Calculated properties

## methylated amorphous SiO2 (a model of SiOCH), with 2.8 Si-CH3 and 1.4 OH per nm², reaction O-H* + Mo(NtBu)2(NMe2)2 → O-Mo(NtBu)(NHtBu)(NMe2)2* (Mo(NtBu)2(NMe2)2 = bis(tert-butylimido)bis(dimethylamido)molybdenum), 1.45 nm² cell
r2SCAN+rVV10 results
remark: one patch of a glass that a learned potential made; the slab may have a lower form
interatomic distance across the newly formed H–N bond in the relaxed product: 1.01 Å
interatomic distance across the newly formed Mo–O bond in the relaxed product: 2.08 Å

## bare (100) face of TiN, reaction nPrCOOH → C4H7O2* + H* (by O-H scission, with the H going to the surface's N; nPrCOOH = butanoic acid), surface cell area 1.16 nm²
r2SCAN+rVV10 results
interatomic distance across the newly formed H–N bond in the relaxed product: 1.02 Å

## non-crystalline Si3N4 with 4.3 surface NH2 and 4.3 surface NH per square nanometer, reaction OctPO3H2 → C8H18O3P* + H* (by O-H scission, opening one of the surface's Si-N bonds; OctPO3H2 = octylphosphonic acid), surface cell area 2.33 nm²
r2SCAN+rVV10 results
remark: its edge-sharing tetrahedra may be unusually reactive; one patch of a glass that a learned potential made; the slab has a lower form
interatomic distance across the newly formed H–N bond in the relaxed product: 1.02 Å
interatomic distance across the newly formed O–Si bond in the relaxed product: 1.67 Å